DFT results

r2SCAN ΔSCF on r2SCAN+rVV10 geometries run on adsorbate-free Cu(111), surface Cu atom (bonded to 9 Cu, and to F of the adsorbate; level with the adsorbate-free surface's top heavy atom; one of 3 alike) beside adsorbed atomic F, coverage 1.14 per nm² (remark: its lab check passed, but had no case like this) finished: EB(Cu 2p3/2) (EF = 0, calibrated to one experimental line) = 932.34 eV, Cu 2p3/2 CLS relative to the substrate component = -0.46 eV, initial-state contribution to the substrate-referenced copper 2p3/2 binding-energy shift = -0.54 eV, Cu 2p3/2 final-state shift vs. the substrate line = 0.08 eV